First-principles data

We ran r2SCAN+rVV10 on the reaction H2 → H* + H* on bare Cu(100) (1.01 nm² cell) (remark: not checked against measurements) and found that its reaction energy (from the separated reactants to the adsorbed products) is -0.64 eV. When Ir_5/SiO2(101) (α-cristobalite, 4.9 Si-CH3 nm⁻²) (adsorption only, no surface reaction) is calculated with r2SCAN+rVV10 (remark: this method missed its lab check; rests on an intact structure that is metastable against reacting with the surface; the flat form isn't level), the energy of the heaped or upright form less the flat-lying form is -1.14 eV. When an O atom (bonded to 3 In and 1 Zn; 2.87 Å from the defect) at interstitial H (charge +1; as a hydroxyl; nearest metals Zn at 2.2 Å, In at 2.5 Å, In at 2.5 Å, Zn at 2.7 Å and In at 2.8 Å) in amorphous In-Zn oxide (In:Zn = 5:1) is calculated with r2SCAN (remark: not checked against measurements; a learned potential made the glass; without the cell's charged background, about 0.2 eV higher per unit of positive charge; with the core hole its sign may differ), the initial-state O 1s binding-energy shift (relative to its element's mean in the defect-free film) is 0.37 eV and the initial-state O 1s binding-energy shift (relative to the same atom without the defect) is 0.13 eV. We ran r2SCAN+rVV10 on wurtzite GaN with As on 2.08% of the anion sites (stress-free, Ga48N47As cell) (remark: not checked against measurements) and found that its static permittivity perpendicular to c (at fixed strain) is 9.77 and its static permittivity along c (at fixed strain) is 10.83. We ran HSE06 on r2SCAN geometries on a Zn atom (bonded to 4 O; 2.91 Å from the defect) at interstitial H (charge -1; as a hydroxyl; nearest metals Ga at 2.5 Å, Ga at 2.5 Å, Zn at 2.9 Å, Ga at 3.0 Å and Ga at 3.2 Å) in non-crystalline Ga-Zn oxide of metal composition Ga:Zn = 2:1 (remark: such values missed their lab check; a learned potential made the glass; metals trap two of the electrons, and in HSE06 such forms are almost never as stable as charge +1; includes a lasting rearrangement of the glass) and found that its quadrupole coupling C_Q of ⁶⁷Zn is -36.9 MHz. We ran r2SCAN+rVV10 on perovskite SrTiO3 with 2 substitutional Er_Ti and 1 V_O in 4 formula units (configuration: lowest-energy found, stress: none, space group: Pm) (remark: not checked against measurements) and found that its largest displacement of O from its ideal site is 0.56 Å. When Se on O's site in monoclinic HfO2 [P21/c] (on the O site with 3 Hf neighbours at a mean 2.08 Å, net spin 0 μB at charge +6 and 1 μB at charge +5, in a metastable form at charge +5) is calculated with DD-r2SCAN (remark: it has rearranged away from the named sites; one charge is never the lowest (negative U); an unsure charge correction; the host also self-traps holes; such values missed their lab check), the vertical photoionization energy (hole release from charge +6) is 3.76 eV. When an inhibitor layer of butylphosphonic acid (bound by BuPO3H2 → BuPO3H2*) on TiN(111) with a full monolayer of O at the next-layer N lattice sites and 1/3 ML H bonded to O (0.6 molecules per nm² in a 1.62 nm² surface cell) is calculated with transition-state theory on r2SCAN+rVV10 (remark: this method missed its lab check on layers' densities and losses), the log10 of the rate constant of molecular desorption in s⁻¹ (150 °C) is 1.1, the log10 of the rate constant of molecular desorption in s⁻¹ (250 °C) is 4.7, the log10 of the rate constant of molecular desorption in s⁻¹ (350 °C) is 7.1 and the log10 of the rate constant of molecular desorption in s⁻¹ (450 °C) is 8.8. We ran r2SCAN on a Si dangling bond (backed by three Si, a centre of the Pb family) near the interface of Si(111)/SiO2 interface (1.1 Å from interface 1 into Si, Fermi energy at the Si VBM, chemical potential from H2 molecules) (remark: one site in one model; not checked against measurements) and found that its formation energy from the H-passivated site (charge +1) is 1.13 eV, its formation energy from the H-passivated site (charge 0) is 1.04 eV and its formation energy from the H-passivated site (charge -1) is 1.87 eV. When a metal with a share of the trapped electrons at interstitial H (charge -1; with two electrons trapped on metals) in amorphous In-Ga-Zn-O (In:Ga:Zn = 4:1:1) is calculated with HSE06 on r2SCAN geometries (remark: such values missed their lab check, which had only other elements; a learned potential made the glass; some sites may ionize in a larger cell; some sites aren't minima in HSE06; most sites include a lasting rearrangement of the glass; most sites are probably less stable than at charge +1), the size of the quadrupole coupling C_Q of ¹¹⁵In (mean over 23 sites where that is In) is 280 MHz, the size of the quadrupole coupling C_Q of ¹¹⁵In (lowest of 23 sites where that is In) is 153 MHz, the size of the quadrupole coupling C_Q of ¹¹⁵In (highest of 23 sites where that is In) is 388 MHz, the scatter (1σ) of the size of the quadrupole coupling C_Q of ¹¹⁵In (over 23 sites where that is In) is 60 MHz, the size of the quadrupole coupling C_Q of ¹¹⁵In (mean over the 4 sites where it's bonded to 3 O) is 337 MHz and the size of the quadrupole coupling C_Q of ¹¹⁵In (mean over the 15 sites where it's bonded to 4 O) is 264 MHz. When a ferroelectric Pca2_1 Hf0.5Zr0.5O2(111) film sandwiched between Ru(0001) electrodes under short-circuit conditions (6 cation planes thick, ordered alloy, hcp Ru strained to fit the film, abrupt single-domain model, polarization counted from cubic fluorite, with 1 O added for each outermost cation at its top interface, at the bottom electrode) is calculated with RPBE on r2SCAN+rVV10 geometries (remark: the same calculation in r2SCAN+rVV10 missed its lab check; includes any change in the interface's bonding), the change in the electron barrier on polarization switching (pointing away from the electrode minus toward it) is -0.15 eV. We ran ωB97M(2) with measured sublimation enthalpies on the reaction MoF5(g) + 5/2 CH3CH2OH(g) → Mo(s) + 5/2 CH3CHO(g) + 5 HF(g) (remark: the same calculation in ωB97M-V missed its lab check) and found that its reaction enthalpy at 298 K is 1.42 eV.